ScV2 (P6/mmm) by PBEsol -> elastic constant C13 82.46 GPa, elastic constant C33 187.3 GPa, elastic constant C44 34.53 GPa, Poisson's ratio (Hill average) 0.345, longitudinal speed of sound in a polycrystal 5.990 km/s, transverse speed of sound in a polycrystal 2.913 km/s